Simulation summary

Crystal & Space group & Case & Method & Remark & Result \\
\hline
B4Fe4PdPt & P4/m & AFM stacking of FM (001) layers & PBEsol & - & density of states within about 0.4 eV of the Fermi energy 0.875 states/eV per atom; maximum spin magnetic moment on a single atom 1.868 μ_B; E − E_FM (reference started ferromagnetic) 58.37 meV per Fe atom \\
Ga2In2N7Sc3 & R3m & - & r2SCAN & - & E_form -0.95 eV atom⁻¹ \\
CeSF & P4/nmm & - & OFR2 & - & net magnetic moment μ 0.32 μB/atom \\
Mg7MnO8 & P4/mmm & under uniaxial strain of +0.5% in the [110] direction & MACE-MPA-0+D3(BJ) (machine-learned potential) & - & V/N 9.7 Å^3/atom \\
La2Mg2OSb2 & I4/mmm & - & r2SCAN-L & - & theoretical band-gap energy 0.00 eV \\
CaYSe2 & R-3m & - & PBEsol & - & R at 589 nm 7.208 %; optical constant n at 589 nm 1.525; 589 nm extinction coefficient 0.445; optical constant n at 193 nm 2.138; 193 nm extinction coefficient 2.026 \\
AlNbRu & Amm2 & - & LDA & - & density of states within about 0.4 eV of the Fermi energy 0.913 states/eV per atom \\
MgS2SeZn2 & I4mm & - & r2SCAN & - & theoretical band-gap energy 0.00 eV \\
Cd3SeTe5Zn3 & P2/m & at 4.5 GPa & r2SCAN & - & longest center-to-vertex distance in the Zn coordination polyhedron 2.972 Å; change in cell volume -7.317 % \\
Br4Np & I41/amd & (100) plane strained biaxially by +2.25% & PBEsol+U & - & net magnetic moment μ 0.60 μB/atom \\
1T-PdSe2 & P-3m1 & - & r2SCAN+rVV10 & - & density of states within about 0.2 eV of the Fermi energy 0.381 states/eV per atom; Fermi velocity averaged over the Fermi surface 5.295 10⁵ m/s \\
Ta2CSeTe & P3m1 & - & rev-vdW-DF2 & - & bulk modulus B 66 GPa \\
BaN2Zr & R-3m & (10-10) plane strained biaxially by -1.6% & r2SCAN & - & lattice strain Δd/d_0 of the (10-10) planes 0.912 % \\
PbHg4S5 & I4/mmm & at 1 GPa & r2SCAN & - & V/N 21.9 Å^3/atom \\
ordered Al0.5Ga0.5Br3 & Fm-3m & - & HSE06 & doubtful: it includes the strain energy of another functional's geometry & E_form -0.72 eV atom⁻¹ \\
CuMgSe4Zn2 & I-42m & under uniaxial strain of +1% in the [100] direction & r2SCAN & - & V/N 23.0 Å^3/atom \\